formula	space group	system	functional	remark	result	expt.
Zr3Ni4Si4	Immm	Ti_Zr (12-fold site), 1 in every 9 substituted	DFT-HSE06	-	density of states within about 0.4 eV of the Fermi level 0.267 states/eV per atom	-
Pd2AuZn	-	(110)-oriented film, thickness ~9 Å, Ag replacing the outermost Au atoms	vdW-DF3-opt2	-	density of states within about 0.2 eV of the Fermi level 0.268 states/eV per atom	-
YbH2O2Cl(010)	P21/m	5.3 Å thick	SOGGA	4f levels left out	electron affinity 2.83 eV	-
LaAlGe2(001)	Cmcm	7.1 Å thick	DFT-r2SCAN	-	surface energy 0.48 J/m²	-
Ag2Al2S2TeSe	P1	-	PET-OMat-S (machine-learned potential)	-	bulk modulus 52 GPa	-
V4CoOs3	Im-3m	-	DFT-r2SCAN	doubtful	shear modulus (Hill average) 135.7 GPa; Young's modulus (Hill average) 349.6 GPa; highest zone-centre vibration of the computed cell 299.0 cm⁻¹; orbital moment of the most magnetic element 0.050 μB; Poisson's ratio (Hill average) 0.288; longitudinal speed of sound in a polycrystal 5.925 km/s	-
zinc telluride(010)	Pmmn	6.6 Å thick	DFT-r2SCAN	-	surface energy 0.18 J/m²	ZnTe (F-43m): surface energy = 0.56 J/m² ((110) face, fracture energy, fracture experiments)
Ga6P3AsSb2	P3m1	neutral V_Ga (site 4 of 6), calculated in a cell of 36 atoms	PBEsol+D3(BJ)	doubtful: the moment doesn't fit the electron count, so bands are partly filled on this k-mesh	net spin moment of the cell 1.632 μB; largest spin moment on one atom 0.364 μB	-